Simulation summary

GaAl4N2P3 (I-4m2) (uniaxial strain ε = -0.5% along [001]) was studied in r²SCAN, where its ΔE vs. the undeformed cell equals 0.124 meV/atom and its uniaxial stress (+ tensile, − compressive) equals -0.459 GPa. CoPtSi (cobalt platinum silicide) (P4/nmm) (uniaxial strain ε = -1.5% along [001]) was studied in PET-OMat-S (machine-learned potential), where its ΔE vs. the undeformed cell equals 2.173 meV/atom and its uniaxial stress (+ tensile, − compressive) equals -3.713 GPa. Hf4SnS3Se7 (P3m1) (+0.8% uniaxial strain along [1-100]) was studied in rev-vdW-DF2, where its ΔE vs. the undeformed cell equals 0.516 meV/atom and its uniaxial stress (+ tensile, − compressive) equals 0.902 GPa. Within GGA-PBEsol, Ba2HgAs2 (barium mercury arsenide) (Cmc2_1) (-1.6% isotropic strain within the (001) plane) is found to have a ΔE vs. the undeformed cell of 3.785 meV/atom and a direction-averaged in-plane stress σ_ip (positive for tension) of -1.184 GPa. PtPd2NiGe4 (platinum palladium nickel germanide) (Pm) (uniaxial strain ε = +1.5% along [001]) was studied in PET-OMat-S (machine-learned potential), where its ΔE vs. the undeformed cell equals 1.092 meV/atom and its uniaxial stress (+ tensile, − compressive) equals 1.409 GPa. Within r2SCAN+D3(BJ), In7GaTe3Se5 (P3m1) (+1.5% isotropic strain within the (0001) plane) is found to have a ΔE vs. the undeformed cell of 3.253 meV/atom and a direction-averaged in-plane stress σ_ip (positive for tension) of 1.101 GPa. La3LuSc2O9 (lanthanum lutetium scandium oxide) (P3m1) (ε_biax = -3% in the (0001) plane, all other strains zero) was studied in GGA-PBEsol, where its ΔE vs. the undeformed cell equals 31.59 meV/atom and its direction-averaged in-plane stress σ_ip (positive for tension) equals -12.76 GPa. B-ditantalum pentoxide (uniaxial strain ε = +0.75% along [100]) was studied in WC, where its ΔE vs. the undeformed cell equals 0.532 meV/atom and its uniaxial stress (+ tensile, − compressive) equals 1.921 GPa. Sn2Ge2SeTe3 (Pm) (+0.8% uniaxial strain along [010]) was studied in rev-vdW-DF2, where its ΔE vs. the undeformed cell equals 0.221 meV/atom and its uniaxial stress (+ tensile, − compressive) equals 0.320 GPa. Within r²SCAN, SnGe4SiN8 (Pm) (under +3.6% shear between [100] and [010]) is found to have a ΔE vs. the undeformed cell of 2.771 meV/atom and a τ_shear of 1.950 GPa. the Zr-Cu compound Zr5Cu3 (P4/mmm) (+0.5% isotropic strain within the (001) plane) was studied in EAM (force field), where its ΔE vs. the undeformed cell equals 0.402 meV/atom and its direction-averaged in-plane stress σ_ip (positive for tension) equals 0.671 GPa. NbMoCr3C2 (niobium molybdenum chromium carbide) (Cm) (uniaxial strain ε = +1% along [001]) was studied in HSE, where its ΔE vs. the undeformed cell equals 0.699 meV/atom and its uniaxial stress (+ tensile, − compressive) equals 2.121 GPa. Within SevenNet-0 (machine-learned potential), K2CuAuCl6 (I4/mmm) (+1.5% biaxial strain in the (001) plane) is found to have a ΔE vs. the undeformed cell of 0.746 meV/atom and a direction-averaged in-plane stress σ_ip (positive for tension) of 0.253 GPa. Within PET-OMat-S+D3(BJ) (machine-learned potential), C8H10 (Pbca) (-4.5% biaxial strain in the (100) plane, other dimensions held) is found to have a ΔE vs. the undeformed cell of 2.714 meV/atom and a direction-averaged in-plane stress σ_ip (positive for tension) of -1.254 GPa. Y2MnZrS6 (R3) (+1.6% biaxial strain in the (10-10) plane) was studied in PET-OMat-S (machine-learned potential), where its ΔE vs. the undeformed cell equals 3.017 meV/atom and its direction-averaged in-plane stress σ_ip (positive for tension) equals 1.325 GPa. Within SevenNet-0 (machine-learned potential), the Ni-Cu-Zn compound NiCu6Zn (P4/mmm) (ε_biax = +1.5% in the (001) plane, all other strains zero) is found to have a ΔE vs. the undeformed cell of 4.447 meV/atom and a direction-averaged in-plane stress σ_ip (positive for tension) of 3.781 GPa. HgZn3S2Se2 (R3m) (ε_biax = +2% in the (0001) plane, all other strains zero) was studied in GGA-PBEsol, where its ΔE vs. the undeformed cell equals 7.236 meV/atom and its direction-averaged in-plane stress σ_ip (positive for tension) equals 2.642 GPa. niobium monoarsenide (I4_1md) (uniaxial strain ε = -0.75% along [110]) was studied in HSEsol, where its ΔE vs. the undeformed cell equals 1.118 meV/atom and its uniaxial stress (+ tensile, − compressive) equals -2.910 GPa. K2NiF4-type dicalcium germanate ([110] axis strained by +1.5%, remaining dimensions unchanged) was studied in mBEEF, where its ΔE vs. the undeformed cell equals 1.687 meV/atom and its uniaxial stress (+ tensile, − compressive) equals 3.933 GPa. AgGaSe2O8 (C2/m) ([001] axis strained by +3.6%, remaining dimensions unchanged) was studied in r²SCAN, where its ΔE vs. the undeformed cell equals 2.725 meV/atom and its uniaxial stress (+ tensile, − compressive) equals 2.199 GPa. rhombohedral Bi2Se3 (R-3m) (+1% uniaxial strain along [11-20], other dimensions held) was studied in r2SCAN+D3(BJ), where its ΔE vs. the undeformed cell equals 0.727 meV/atom and its uniaxial stress (+ tensile, − compressive) equals 0.845 GPa. Within GGA-PBEsol, KBa2BiO5 (potassium barium bismuth oxide) (Immm) (-1.5% isotropic strain within the (010) plane) is found to have a ΔE vs. the undeformed cell of 4.550 meV/atom and a direction-averaged in-plane stress σ_ip (positive for tension) of -2.656 GPa. Within HSE, Pb3SnSeTe2S (Pmm2) (-1.6% isotropic strain within the (001) plane) (remark: doubtful: the cell may not be fully relaxed) is found to have a ΔE vs. the undeformed cell of 4.545 meV/atom. Within DFT-LDA, PdIn2Br4Cl2 (I4/mmm) (uniaxial strain ε = -1% along [001]) is found to have a ΔE vs. the undeformed cell of 0.156 meV/atom and a uniaxial stress (+ tensile, − compressive) of -0.065 GPa.